Calculated properties

With PBE0-D3(BJ)//ωB97X-D3(BJ), we obtain for the gas-phase dissociative ionization e⁻ + SiMe(OMe) → Si(OMe) + CH3⁺ + 2 e⁻ (remark: not checked against measurements) a thermochemical reaction threshold ΔE(0 K) of 13.05 eV.
Calculations on one H2 molecule on free-standing monolayer 1H-MoS2 with one S vacancy in the upper face (dissociated and chemisorbed) with r2SCAN+rVV10 (remark: one such state, which may not be the lowest) yield a height of its centre of mass above the sheet's mid-plane of 1.11 Å, an in-plane radial distance r of the center of mass from the defect center of 0.18 Å, a Bader charge of the molecule's atoms together of -0.57 e, a nearest H–Mo distance (H in the molecule, Mo in the sheet) of 1.76 Å, a H-H distance between the molecule's formerly bonded atoms of 1.665 Å and a displacement of the most displaced sheet atom of 0.15 Å.